SnSiO4 in Imm2 by r²SCAN => CBM effective mass 0.71 mₑ